DFT results

| Compound | Symmetry | System | Method | Remark | Result |
|---|---|---|---|---|---|
| low-density amorphous InGaZnO4 (5.24 g/cm³) | - | O atom (bonded to 2 In and 1 Zn; to 1 In and 2 Zn without the defect; 2.77 Å from the defect) at an O vacancy holding one H (charge -1; as H on metal; the missing O was bonded to 1 In and 2 Zn; nearest metals In at 1.7 Å, Zn at 1.8 Å, Zn at 1.9 Å, Zn at 2.5 Å and Zn at 3.2 Å) | LAK on r2SCAN geometries | such values missed their lab check; a learned potential made the glass; metals trap two of the electrons, and in HSE06 such forms are almost never as stable as charge +1 | ¹⁷O quadrupolar coupling constant C_Q 5.72 MHz |
| the aqueous cleavage of the Ge-O bond of GeF3-OSiH3 (a cluster model of SiGe's oxide) by F⁻ | - | 3 further explicit waters, etchant at 1 mol/L, associative path | PBE0-D3(BJ)/SMD//B3LYP-D4 | this method missed its lab check | free energy of the Ge–O bond-breaking transition state TS4 relative to the isolated reactants at 25 °C -35.5 kJ/mol; G(product complex) − G(separated reactants) at 25 °C -59.5 kJ/mol |
| O3 adsorbed on amorphous HfO2 with 6.7 OH per nm² | - | coverage 0.84 per nm², intact | HSE06-D3//r2SCAN+rVV10 | not checked against measurements; the gap nearly closes, so it's sensitive to the cell and method; one small patch, and a learned potential made the glass | electronic adsorption energy ΔE_ads, exothermic negative -0.28 eV |
| bare Mo(110) | - | dicarbonyl(methylcyclopentadienyl)(nitrosyl)molybdenum adsorbed on a full inhibitor layer of acetylacetone (enol) (bound by Hacac → C5H7O2* + ½ H2; 3.3 per nm²), 1.54 nm² cell | r2SCAN+rVV10 | not checked against measurements | molecular E_ads, negative for exothermic adsorption -0.65 eV |
| hydroxylated α-cristobalite SiO2(101) (single silanols, 4.9 OH/nm²) | - | band of the rock of CH3 bonded to Si (the higher in wavenumber of 2 such; 2 modes per cell) at the reacting site after the step O-H* + SiMe2(NMe2)2 → O-SiMe2(NMe2)* + HNMe2, lateral cell size 1.6 nm² | r2SCAN+rVV10 | such values missed their lab check in r2SCAN+rVV10; the product may have lower forms | intensity-weighted band center in the harmonic approximation 844 cm⁻¹; vibrational wavenumber in the harmonic approximation with hydrogen exchanged for deuterium 742 cm⁻¹ |
| NH2/OH/NH-terminated a-Si2N2O (1.7, 3.4 and 3.4 groups/nm², respectively) | - | etch step (*NH)2(*O)Si(OH) + H2O(g) → (*NH)(*O)Si(OH)2 + *NH2 (H2O breaking the Si-N back bond), Si site with initial bond lengths Si-O 1.62, 1.66 Å and Si-N 1.70, 1.73 Å, breaking the 1.73 Å bond, 1.18 nm² cell | transition-state theory on HSE06-D3(BJ)//r2SCAN+rVV10 | r2SCAN+rVV10 missed its lab check on barriers; its edge-sharing tetrahedra may be unusually reactive; one patch of a glass that a learned potential made; one site of one small amorphous model; the surface is metastable, as it has a lower form | log₁₀ of the barrier-crossing rate (s⁻¹ per free site) from the gas phase at 250 °C and 1 Torr -6.7; log₁₀ of the barrier-crossing rate (s⁻¹ per free site) from the gas phase at 600 °C and 1 Torr -3.4; log base 10 of the per-second reaction rate constant of the adsorbed species at 25 °C -13.3; log base 10 of the per-second reaction rate constant of the adsorbed species at 250 °C -2.5; log base 10 of the per-second reaction rate constant of the adsorbed species at 600 °C 3.2 |
| α-Al2O3(0001) hydroxylated to 15.3 bridge-bonded OH per nm² | - | ordered monolayer of the aminosilane C12H29NSi (O-H* + R-SiMe2(NMe2) → O-SiMe2R* + HNMe2, R = octyl), packing density 2.04 molecules/nm², 2 per supercell | r2SCAN+rVV10 on rev-vdW-DF2 geometries | not checked against measurements | average reaction energy per adsorbate (uncoated surface and gas as reference, negative = favourable) -0.82 eV |
| clean AlAs(110) | - | band of the As-H stretch of AsH bonded to three Al (one mode per cell) at the reacting site after the step AsH2C(CH3)3(g) → AsHC(CH3)3* + H* (at two bonded surface atoms (bare Al and bare As)), 1.4 nm² cell | rev-vdW-DF2 | the product may have lower forms | average length of the stretching bonds 1.527 Å |
| hydroxylated wurtzite ZnO(0001) (5.6 bridging OH/nm²) | - | surface Zn atom (bonded to 3 O, and to C of the adsorbate; 1.0 Å below the adsorbate-free surface's top heavy atom) beside reacted InMe3 (split into C2H6In (on O) and CH3 (on Zn)), surface coverage 0.92 nm⁻² | r2SCAN+rVV10 | the slab has an unscreened polarization field; other products may be lower | length of the shortest zinc–oxygen bond 1.97 Å; longest Zn–O bond 2.14 Å; r(Zn_surf–C_ads) 1.98 Å |
| Nb2B3 | Cmcm | averaged over orientations, single crystal with fully diffuse surfaces | PBEsol + a Boltzmann size-effect model | not checked against measurements; its bulk resistivity comes from a calculation that missed its lab check | resistivity of a 5 nm wide square wire at 295 K 33.4 μΩ-cm; resistivity of a 10 nm wide square wire at 295 K 22.2 μΩ-cm; resistivity of a 20 nm wide square wire at 295 K 16.4 μΩ-cm; resistivity of a 50 nm wide square wire at 295 K 13.1 μΩ-cm |
| formation of 2 OH* from H2O2* on Rh(111) at a precoverage of 6.0 CH3C nm⁻² | - | simulation cell of 1.01 nm² in the surface plane | optB88-vdW//rev-vdW-DF2 | the same calculation in rev-vdW-DF2 missed its lab check on clean surfaces' barriers; any barrier to entering the layer is left out | energy of the activated complex relative to the reactant in the gas phase -0.64 eV |
| a free-standing (001) film of 6 cation layers cut from β (C2/m) Ga2O3 | - | indexed on a 12.2 × 3.0 × 5.8 Å cell, at +2% biaxial strain, bare | r2SCAN on r2SCAN+rVV10 geometries | not checked against measurements | γ_surf (mean of both faces, relative to the equally strained crystal) 1.5 J/m^2; energy relative to the bulk β (C2/m) phase without strain 315.5 meV per cation; energy of the equally strained crystal that it was cut from relative to the bulk β (C2/m) phase without strain 17.5 meV per cation; magnitude of the vacuum-level offset between the two faces 0.01 eV |